Calculated properties

The band of the Si-O stretch of OH bonded to Si (mixed with the bend of OH bonded to Si; motion of the slab's own bonds; the lower in wavenumber of 2 such; one mode per cell) at the reacting site after the step O-H* + HfCl4 → O-HfCl3* + HCl on α-quartz SiO$_2$(0001), geminal silanol density 9.7 nm⁻² (1.4 nm² cell) was studied in PBEsol (remark: such values missed their lab check in r2SCAN+rVV10; the product may have lower forms; less sure, as it couples to atoms that were held), where its harmonic normal-mode frequency equals 891 cm⁻¹.